- diamond cubic Si (Fd-3m), Au on Si's site next to interstitial Mn, charge -1, spin 5/2, about C3v symmetry, nucleus: Mn with 9 Si at 2.50 to 2.76 Å and 1 Au at 2.52 Å, part of the defect and with the most spin: r2SCAN on HSE06 geometries (remark: not checked against measurements; sensitive to the k-mesh) ⁵⁵Mn quadrupole coupling constant CQ -34.1 MHz
- wurtzite GaN (P63mc), Mn on Ga's site next to a vacancy of N, charge +1, spin 2, about Cs symmetry, nucleus: Mn with 3 N at 1.92 to 1.93 Å, part of the defect and with the most spin: DD-PBE0 on HSE06 geometries (remark: not checked against measurements; the sign means little, as η is near 1) ⁵⁵Mn quadrupole coupling constant CQ -67.3 MHz
- wurtzite ZnO (P63mc), Mn on Zn's site, charge 0, spin 5/2, about C3v symmetry, nucleus: Mn with 4 O at 2.03 to 2.04 Å, part of the defect and with the most spin: r2SCAN on HSE06 geometries (remark: not checked against measurements) ⁵⁵Mn quadrupole coupling constant CQ 4.42 MHz